Calculated properties

At the DFT (r2SCAN) level, Pt2Mo-type Ni₂V in Immm, no. 71 (-1% strain applied along the [100] axis) shows a density of states within about 0.2 eV of the Fermi level of 0.798 states/eV per atom, a mean Fermi velocity of 3.744 10⁵ m/s, an energy relative to the unstrained cell of 0.744 meV/atom and a uniaxial stress, positive in tension of -2.236 GPa.
At the DFT (LDA) level, ZrSiO₄ in F4̄3m, no. 216 (-1.5% (110) biaxial strain, out-of-plane dimension fixed) shows a computed smallest direct gap of 4.910 eV.